First-principles data

1. clean m-ZrO2(-111), C atom (bonded to H, O and 2 C) of intact adsorbed iPrOH, coverage = 0.75/nm2: r²SCAN on r²SCAN+rVV10 geometries Q_Bader of C (ground state) 0.51 e, Bader charge on C in the core-hole state, including the charge of the hole -0.58 e, Bader electrons gained by the adsorbate upon core-hole creation (overestimates the charge transfer) 0.14
2. gaseous ReO2F2⁺, singlet, cation of: difluorodioxorhenium: ωB97X-D3(BJ) Hirshfeld charge on Re 1.27 e, partial charge per O atom (Hirshfeld) -0.09 e, partial charge per F atom (Hirshfeld) -0.05 e
3. gaseous SnF3Br⁻, doublet, anion of: bromotrifluorotin: ωB97X-D3(BJ) vibrational zero-point energy 0.152 eV, lowest harmonic wavenumber ν̃_min 56 cm⁻¹, ω_max (harmonic) 564 cm⁻¹
4. intermetallic Li2RhAl (F-43m, No. 216), (001) single crystal, in-plane transport perpendicular to [110], fully diffuse surface scattering (p = 0): r²SCAN + a Boltzmann size-effect model (remark: not checked against measurements; its bulk resistivity comes from a calculation that missed its lab check) square-wire resistivity at 295 K and 5 nm linewidth 25.0 μΩ·cm, square-wire resistivity at 295 K and 10 nm linewidth 16.2 μΩ·cm, square-wire resistivity at 295 K and 20 nm linewidth 11.6 μΩ·cm
5. Nb (Im-3m, No. 229), interstitial N atom (N_{i}), lowest-energy site, N coordinated by 6 Nb, relative to gas-phase N2: RPBE on rescaled r²SCAN geometries (remark: the same calculation in r2SCAN missed its lab check on heats of solution) solution energy without ZPE correction -2.10 eV, zero-point-corrected dissolution energy (zero-point term from r²SCAN) -2.07 eV
6. yttrium-doped ZrO2, monoclinic P21/c polymorph, 12.5% cation-site substitution, 3.12% of O sites vacant as compensation, in-plane lattice fixed to the polar phase's (001) plane at +2% biaxial strain, most stable orientation of this phase, one Zr28Y4O62 special quasirandom structure: DFT (r2SCAN) (remark: not checked against measurements) minimum pseudocubic lattice parameter 5.198 Å, pseudocubic lattice parameter b_pc, with a_pc ≤ b_pc ≤ c_pc 5.215 Å, maximum pseudocubic lattice parameter 5.404 Å
7. Ta (Im-3m, No. 229), Os substituting for Ta at the unstable stacking fault for 1/2[1-11] slip on (110): DFT (r2SCAN) Q_Bader(Os), site nearest the fault plane -1.87 e, distance between osmium and its closest atom, for Os on the site nearest the fault plane 2.689 Å, Q_Bader(Os), far from the fault -1.89 e, d_NN(Os) far from the fault 2.797 Å, relaxation volume at a bulk-like site far from the fault plane -5.4 Å3
8. α-cristobalite SiO2(101) with 4.9 single silanols per nm², ordered monolayer of the silanetriol C12H25F3O3Si (O-H* + R-Si(OH)3 → O-Si(OH)2R* + H2O, R = 12,12,12-trifluorododecyl), 2.45 molecules per nm², 1 per cell: rev-vdW-DF2 (remark: the silanes aren't cross-linked) number of gauche defects in the chains 0 per cell, ⟨N_bonds⟩ (molecule–surface) 1 per molecule, Si(molecule)–O(surface) bond length 1.66 Å
9. Ga-terminated GaAs(001) capped with HfO2, Hf atom (bonded to 6 O at 1.96 to 2.17 Å; 5.3 Å into the amorphous HfO2 from the interface) in a stack: hybrid DFT (HSE06) (remark: one small model of the interface) net charge on Hf from ground-state IAO population analysis 1.45 e
10. single gas-phase pair of neutral V and I atoms, lowest electronic state found, head-on collision, vs. center-of-mass energy: scalar-relativistic Hartree-Fock (remark: not checked against measurements) distance of closest approach r_0 at E = 1 eV 2.058 Å, distance of closest approach r_0 at E = 3 eV 1.960 Å, distance of closest approach r_0 at E = 10 eV 1.741 Å, distance of closest approach r_0 at E = 30 eV 1.469 Å, distance of closest approach r_0 at E = 100 eV 1.152 Å, distance of closest approach r_0 at E = 300 eV 0.878 Å
11. wurtzite GaN (P63mc, No. 186), vacancy–B complex (v_{Ga}–B_{Ga}), charge -1, spin 1, about C1 symmetry, nucleus: Ga with 4 N at 1.93 to 2.00 Å, 2.0 Å from the atom with the most spin: DD-PBE0 on HSE06 geometries (remark: the isotropic part lacks core polarization) gallium-69 contact hyperfine constant -45.4 MHz, dipolar hyperfine coupling T(⁶⁹Ga) (A∥ = A_iso + 2T) 1.47 MHz
12. 2H-AlN, substitutional Sn on the Al site (Sn_{Al}), overall spin moment 0 μB when the defect charge is +1, 1 μB when it is 0: HISS (remark: one charge is never the lowest (negative U); from an extrapolated curve; such barriers missed their lab check, and real ones can be far lower) classical thermal barrier for electron capture from the 1D configuration-coordinate model, starting charge state +1 0.02 eV
13. MnP-type RuP: rev-vdW-DF2 (remark: has imaginary modes) volume 14 A^3/atom
14. 3C-SiC, substitutional Cd on the Si site (Cd_{Si}), charge state -2, free-carrier scattering neglected, defect concentration 1 × 10²⁰ cm⁻³: HSE06 (partly with r²SCAN force constants) + T-matrix and Boltzmann transport (remark: the same calculation in r2SCAN missed its lab check on dopants that give free carriers; the defect's scattering is probably a little low; may not be converged in the phonon mesh; from a small supercell, whose images affect the defect strongly) lattice thermal conductivity at 300 K with a boundary scattering length of 20 nm 31.0 W m-1 K-1, lattice thermal conductivity at 300 K with a boundary scattering length of 100 nm 69.1 W m-1 K-1, lattice thermal conductivity at 300 K with a boundary scattering length of 1000 nm 110 W m-1 K-1
15. aqueous cleavage of the Si-Si bond of Si(OSiH3)3-SiH3 (a cluster model of silicon under its native oxide) by water, +3 explicit H2O, pure H2O, associative: LC-ωPBE-D3(BJ)/SMD//B3LYP-D4 (remark: this method missed its lab check) activation free energy at 25 °C (largest rise from the reactants or any earlier minimum) 126.5 kJ/mol, decadic logarithm of the Eyring–Polanyi rate per bond in s⁻¹ at 25 °C in neat water -9.4
16. antipolar orthorhombic (Pbca) HfO2 with Ge on 25% of the cation sites, stress-free, one quasi-random Hf24Ge8O64 cell: r²SCAN+rVV10 (remark: not checked against measurements) minimum pseudocubic lattice parameter 4.991 Å, pseudocubic lattice parameter b_pc, with a_pc ≤ b_pc ≤ c_pc 5.031 Å, maximum pseudocubic lattice parameter 5.111 Å
17. the aqueous cleavage of the Si-O bond of Si(OSiH3)2(CH3)-OSiH3 (a cluster model of a low-k organosilicate) by water (helped by F⁻), 3 further explicit waters, etchant at 1 mol/L, associative path: ωB97M-V/SMD//B3LYP-D4 (remark: this method missed its lab check) ΔE_el(separated reactants → reactant complex) -32.7 kJ/mol, ΔE‡_el (separated reactants → TS1, Si-O bond formation) -6.6 kJ/mol, relative electronic energy of the adduct intermediate (separated reactants set to zero) -8.6 kJ/mol, relative electronic energy of transition state 2 (Si-O scission and H transfer, separated reactants as zero) 34.4 kJ/mol, E_elec(PC) rel. to isolated reactants -42.5 kJ/mol
18. clean Si(001)-2×1, strained by −1.5% in its plane, reaction AsH3(g) → AsH2* + H* (dissociative adsorption) at the two atoms of one dimer (bare Si and bare Si), 2.29 nm² cell: transition-state theory on RPBE//r²SCAN+rVV10 (remark: r2SCAN+rVV10 missed its lab check on barriers) log10(k/s⁻¹) from the adsorbed state at 800 °C 10.4, log10(k/s⁻¹) from the adsorbed state at 1000 °C 10.8
19. amorphous RuO2 film on Ru(0001) bearing 3.8 OH/nm² (model of the native oxide on Ru), full inhibitor layer of acetic acid (bound by AcOH + OH* → C2H3O2* + H2O), 1.57 nm² surface unit cell, packing density 3.8 molecules/nm²: RPBE//r²SCAN+rVV10 (remark: r2SCAN+rVV10 missed its lab check on layers' densities and losses; its electronic state is in doubt; one patch of a glass that a learned potential made; sensitive to the site) mean ΔE_rxn per molecule 0.14 eV, ΔE_rxn for re-adsorbing the most weakly bound molecule 0.24 eV
20. bixbyite In2O3 (Ia-3), Al on In's site next to interstitial H, in its lowest form at each charge: hybrid DFT (HSE06) (remark: not checked against measurements) V_rel (q = +1, E_F = VBM) -8.0 Å3, relaxation volume for q = +1, E_F at the CBM -2.1 Å3, biaxial strain coefficient of the defect formation energy ((001) plane, tensile positive), lowest value over all orientations, charge state +1, Fermi energy at the valence-band edge 64 meV/%, maximum dE_f/dε over defect orientations for biaxial tensile strain in the (001) plane, q = +1, E_F at the VBM 118 meV/%, strain derivative of the defect formation energy for uniaxial stress along [110] (tensile strain positive), charge state +1, E_F at the VBM, minimum over defect orientations 14 meV/%, strain coefficient of the formation energy (tension positive) for uniaxial loading along [110] with free lateral relaxation, most positive over orientations, charge +1, Fermi level at E_V 52 meV/%
21. a-GaZnO (Ga:Zn = 1:5), O atom (bonded to 4 Zn; 3.08 Å from the defect) at an O vacancy holding one H (charge +1; as H on metal; the missing O was bonded to 4 Zn; nearest metals Zn at 1.7 Å, Zn at 2.1 Å, Zn at 2.8 Å, Zn at 3.2 Å and Zn at 3.6 Å): LAK on r²SCAN geometries (remark: such values missed their lab check; a learned potential made the glass; includes a lasting rearrangement of the glass) ¹⁷O QCC (C_Q) -1.44 MHz
22. a-Al2O3/1L-WSe2 heterostructure, O atom (bonded to 3 Al at 1.76 to 1.87 Å; 1.2 Å into the amorphous Al2O3 from the interface) in a stack: r²SCAN ΔSCF on HSE06+D3(BJ) geometries (remark: atoms' shifts narrowly missed their lab check; one small model of the interface) O 1s core-electron binding energy shift (ΔCEBE), with the a-Al2O3 interior average set to zero 0.06 eV
23. gaseous IrOBr2⁺, singlet, cation of: dibromooxoiridium: ωB97X-D3(BJ) vibrational zero-point energy 0.137 eV
24. InGaZnO4 in a low-density amorphous state at 4.75 g/cm³, Zn atom (bonded to 4 O at 1.92 to 2.12 Å), pristine, quenched model 4: HSE06 on r²SCAN geometries (remark: such values missed their lab check; a learned potential made the glass) ⁶⁷Zn quadrupole coupling constant (C_Q) 33.5 MHz
25. elementary step Co(CH3N(CH2)CH2CH2N(CH3)CH3)_ad → Co_ad + CH3N(CH2)CH2CH2N(CH3)CH3_ad on silicon-terminated CoSi2(111): harmonic transition-state theory on RPBE//rev-vdW-DF2 log10 of the forward rate constant in s⁻¹ at 200 °C 4.6, log10 of the forward rate constant in s⁻¹ at 300 °C 6.1, log10 of the forward rate constant in s⁻¹ at 400 °C 7.1, log10 of the reverse rate coefficient in s⁻¹ per surface site at 300 °C, for unit coverages of the reacting species 10.4
26. first TS in the aqueous-phase, HF-promoted hydrolysis of the Si-N bond of silicon nitride modeled as the cluster Si(NHSiH3)2F-NHSiH3, 3 further explicit waters, etchant at 1 mol/L, associative path; at this point: Si-O forms: ωB97M-V/SMD//B3LYP-D4 Wiberg bond order between the central Si and the leaving N 0.78, charge of the central Si in Knizia's intrinsic atomic orbital scheme 1.83 e, q_IAO(leaving N) -1.19 e, Wiberg index for the partially formed Si-O bond 0.10
27. zincblende GeSi, substitutional Ca on the Si site (Ca_{Si}), ordered host, charge-neutral defect with calcium relaxed off-center: PBEsol (partly with r²SCAN force constants) + T-matrix and Boltzmann transport (remark: the same calculation in r2SCAN missed its lab check; rough, as its electronic state depends on the k-points; the real, disordered material conducts heat much less well; rough, as an atom is too loosely held to be harmonic; rough, as it relaxed to another structure than r2SCAN's; that move may be an artifact of one k-point; rough, as its distortion may be an artifact of one k-point; sensitive to a small gap between the defect's levels) lattice thermal conductivity at 300 K for a defect concentration of 1 × 10¹⁷ cm⁻³ 106 W m-1 K-1, k_L (300 K, defect conc. 1e18 cm⁻³) 90.2 W m-1 K-1, k_L (300 K, defect conc. 1e19 cm⁻³) 53.8 W m-1 K-1, 300 K lattice thermal conductivity at a defect density of 1E20 cm-3 19.9 W m-1 K-1
28. K single atom on pristine 1T-phase PtS2 monolayer, free-standing: r²SCAN+rVV10 (remark: not checked against measurements; assumes that the spin changes freely) penetration barrier through the sheet from the landing site 6.47 eV
29. interface in the body-centred cubic Mo(110)/CsCl-type OsAl(110) stack, bottom layer first, 4 lower to 2 upper surface cells, strain at most 2.6%, close-packed rows parallel: DFT (PBEsol) (remark: the same calculation in r2SCAN missed its lab check; an idealized interface) W_a for OsAl over Mo 5.95 J/m2
30. gaseous Zn(OEt), name: ethoxozinc: r²SCAN-D4//ωB97X-D3(BJ) (remark: not checked against measurements) vertical ionization energy 8.37 eV, vertical electron affinity EA_v 1.37 eV, adiabatic electron affinity (EA_a) 1.61 eV, vertical detachment energy of the anion 1.82 eV
31. magnesium oxide MgO (Fm-3m, No. 225), substitutional Sn on the Mg site (Sn_{Mg}), charge state +2, free-carrier scattering neglected, defect concentration 1 × 10²⁰ cm⁻³: HSE06 (partly with r²SCAN force constants) + T-matrix and Boltzmann transport (remark: the same calculation in r2SCAN missed its lab check on dopants that give free carriers; the defect's scattering is probably a little low) lattice thermal conductivity at 300 K with a boundary scattering length of 20 nm 16.0 W m-1 K-1, lattice thermal conductivity at 300 K with a boundary scattering length of 100 nm 23.9 W m-1 K-1, lattice thermal conductivity at 300 K with a boundary scattering length of 1000 nm 31.3 W m-1 K-1
32. hexagonal MoTe2, substitutional Sn on the Te site (Sn_{Te}), atoms exchanged with reservoirs of the pure elements: rev-vdW-DF2 with HSE06 band edges (remark: not checked against measurements) defect formation enthalpy with the Fermi energy at midgap 1.84 eV, lowest-formation-energy charge state at midgap 0.00 e